Within DFT-r2SCAN, Ti impurity in hexagonal MoP in P-6m2, no. 187 (chemical potentials bounded by the elemental phases or spontaneous vacancy formation, competing compounds not considered) (remark: this method missed its lab check; this route is in doubt) is found to have an equilibrium activation energy of diffusion by Mo vacancies, from its most stable site (Mo-rich) of 6.27 eV and an equilibrium activation energy of diffusion by Mo vacancies, from its most stable site (P-rich) of 4.86 eV.
Within DFT-r2SCAN, Sn impurity in hexagonal MoC in P-6m2, no. 187 (chemical potentials bounded by the elemental phases or spontaneous vacancy formation, competing compounds not considered) (remark: this method missed its lab check; this route is in doubt) is found to have an equilibrium activation energy of diffusion by Mo vacancies, from its most stable site (Mo-rich) of 8.58 eV, an equilibrium activation energy of diffusion by C vacancies, from its most stable site (Mo-rich) of 6.91 eV, an equilibrium activation energy of diffusion by Mo vacancies, from its most stable site (C-rich) of 8.15 eV and an equilibrium activation energy of diffusion by C vacancies, from its most stable site (C-rich) of 8.19 eV.
Pt impurity in orthorhombic Mo2C in Pbcn, no. 60 (chemical potentials bounded by the elemental phases or spontaneous vacancy formation, competing compounds not considered) was studied in PBEsol on r²SCAN geometries (remark: the same calculation in r2SCAN missed its lab check), where its equilibrium activation energy of diffusion by Mo vacancies, from its most stable site (Mo-rich) equals 5.32 eV and its equilibrium activation energy of diffusion by Mo vacancies, from its most stable site (C-rich) equals 5.02 eV.
Within optB86b-vdW on r²SCAN geometries, In impurity in cubic Mo3Al in Pm-3n, no. 223 (chemical potentials bounded by the elemental phases or spontaneous vacancy formation, competing compounds not considered) (remark: the same calculation in r2SCAN missed its lab check; this route is in doubt) is found to have an equilibrium activation energy of diffusion by Mo vacancies, from its most stable site (Mo-rich) of 7.18 eV and an equilibrium activation energy of diffusion by Mo vacancies, from its most stable site (Al-rich) of 5.66 eV.
Within optB86b-vdW on r²SCAN geometries, Zr impurity in orthorhombic MoN in Pnma, no. 62 (chemical potentials bounded by the elemental phases or spontaneous vacancy formation, competing compounds not considered) (remark: the same calculation in r2SCAN missed its lab check; the perfect host can distort, which makes this less sure; this route is in doubt) is found to have an equilibrium activation energy of diffusion by Mo vacancies, from its most stable site (Mo-rich) of 3.92 eV and an equilibrium activation energy of diffusion by Mo vacancies, from its most stable site (N-rich) of 2.84 eV.